Relaxed structures from a DFT study of CH2CCHNH2 adsorbed on Al/Cu-terminated θ-CuAl2(101)

They can include metastable forms and reference structures, such as a clean host or a free molecule. Learned potentials proposed many of the starting structures, and made any amorphous part.

A slab (Al48C3Cu24H5N), relaxed in rev-vdW-DF2 with the first 30 atoms held:
81
Lattice="12.0884 0 0 -3.0221 11.6434 0 0 0 22.5" pbc="T T F"
Al 3.979 2.763 6
Al 10.023 2.763 6
Al 0.957 6.644 6
Al 7.001 6.644 6
Al -2.065 10.525 6
Al 3.979 10.525 6
Cu 0 1.254 6.348
Cu 6.044 1.254 6.348
Cu 3.022 5.135 6.348
Cu 9.066 5.135 6.348
Cu 0 9.016 6.348
Cu 6.044 9.016 6.348
Al 0.957 3.626 6.696
Al 7.001 3.626 6.696
Al 3.979 7.507 6.696
Al 10.023 7.507 6.696
Al 0.957 11.388 6.696
Al 7.001 11.388 6.696
Al 2.065 1.235 7.896
Al 8.11 1.235 7.896
Al -0.957 5.116 7.896
Al 5.088 5.116 7.896
Al 2.065 8.997 7.896
Al 8.11 8.997 7.896
Cu 3.022 3.607 8.244
Cu 9.066 3.607 8.244
Cu 0 7.488 8.244
Cu 6.044 7.488 8.244
Cu 3.022 11.369 8.244
Cu 9.066 11.369 8.244
Al 5.045 2.076 8.587
Al 11.151 2.101 8.622
Al 8.069 5.937 8.601
Al 2.036 5.959 8.595
Al -0.98 9.846 8.57
Al 5.058 9.837 8.586
Al 3.988 7.457 9.738
Al 9.986 7.494 9.651
Al 0.977 11.303 9.716
Al 6.998 11.335 9.745
Al 0.994 3.61 9.816
Al 6.995 3.552 9.752
Cu 9.039 2.036 10.133
Cu 6.01 5.916 10.138
Cu 2.995 9.783 10.139
Cu 9.02 9.809 10.121
Cu 2.998 2.042 10.168
Cu -0.009 5.926 10.194
Al 0.983 0.423 10.473
Al 6.995 0.479 10.498
Al 3.903 4.418 10.544
Al 9.956 4.415 10.501
Al 0.984 8.184 10.55
Al 6.959 8.286 10.484
Al 11.037 1.929 11.638
Al 5.039 1.984 11.609
Al -1.042 9.687 11.646
Al 8.046 5.942 11.687
Al 5.012 9.76 11.67
Cu 3.058 0.321 11.947
Al 2.032 5.886 11.874
Cu 9.042 0.418 12.028
Cu -0.204 4.242 12.029
Cu 6.059 4.308 12.02
Cu 3.054 8.185 12.049
Cu 8.983 8.239 12.002
Al -1.29 6.708 12.161
Al 1.608 2.368 12.25
Al 7.68 2.503 12.33
Al 4.754 6.462 12.304
Al 1.659 10.221 12.342
Al 7.677 10.31 12.339
C 1.324 4.853 13.496
C 2.012 3.574 13.832
H 3.111 3.675 13.808
N -0.437 6.516 13.986
C 0.143 5.165 14.128
H 0.284 7.242 14.123
H -1.165 6.677 14.691
H 1.704 3.135 14.796
H -0.284 4.584 14.953

A slab (Al48C3Cu24H5N), relaxed in rev-vdW-DF2 with the first 30 atoms held:
81
Lattice="12.0884 0 0 -3.0221 11.6434 0 0 0 22.5" pbc="T T F"
Al 3.979 2.763 6
Al 10.023 2.763 6
Al 0.957 6.644 6
Al 7.001 6.644 6
Al -2.065 10.525 6
Al 3.979 10.525 6
Cu 0 1.254 6.348
Cu 6.044 1.254 6.348
Cu 3.022 5.135 6.348
Cu 9.066 5.135 6.348
Cu 0 9.016 6.348
Cu 6.044 9.016 6.348
Al 0.957 3.626 6.696
Al 7.001 3.626 6.696
Al 3.979 7.507 6.696
Al 10.023 7.507 6.696
Al 0.957 11.388 6.696
Al 7.001 11.388 6.696
Al 2.065 1.235 7.896
Al 8.11 1.235 7.896
Al -0.957 5.116 7.896
Al 5.088 5.116 7.896
Al 2.065 8.997 7.896
Al 8.11 8.997 7.896
Cu 3.022 3.607 8.244
Cu 9.066 3.607 8.244
Cu 0 7.488 8.244
Cu 6.044 7.488 8.244
Cu 3.022 11.369 8.244
Cu 9.066 11.369 8.244
Al 5.061 2.074 8.579
Al 11.103 2.072 8.573
Al 2.032 5.96 8.582
Al 8.133 5.977 8.631
Al -0.985 9.845 8.59
Al 5.064 9.839 8.623
Al 0.975 3.542 9.72
Al 6.991 3.572 9.737
Al 0.968 11.329 9.742
Al 7.01 11.359 9.737
Al 3.97 7.441 9.76
Al 10.079 7.501 9.783
Cu 2.999 2.027 10.127
Cu 9.015 2.034 10.114
Cu -0.01 5.917 10.149
Cu 6.023 5.928 10.141
Cu 2.975 9.79 10.151
Cu 9.035 9.805 10.187
Al 0.971 0.432 10.538
Al 6.96 0.512 10.483
Al 10.05 4.281 10.451
Al 3.971 4.367 10.494
Al 6.96 8.29 10.517
Al 0.841 8.308 10.563
Al 11.047 1.933 11.644
Al 8.042 5.769 11.637
Al 2.009 5.857 11.615
Al 5.024 2.013 11.651
Al 4.995 9.805 11.702
Al -1.059 9.822 11.872
Cu 3.07 0.446 12.021
Cu 8.983 0.468 11.997
Cu 0.031 4.214 11.955
Cu 6.02 4.305 12.027
Cu 8.978 8.05 11.976
Cu 2.997 8.176 12.037
Al -1.408 6.226 12.201
Al 1.657 2.472 12.324
Al 7.69 2.559 12.324
Al 4.65 6.387 12.33
Al 1.67 10.297 12.334
Al 7.707 10.481 12.295
C -2.105 9.286 13.554
H 0.024 7.652 13.752
N -0.879 7.175 13.932
C 8.876 10.227 13.927
H -2.825 11.246 14.109
C -1.93 8.144 14.266
H -0.72 6.513 14.699
H 8.303 9.909 14.816
H 9.56 7.861 15.139
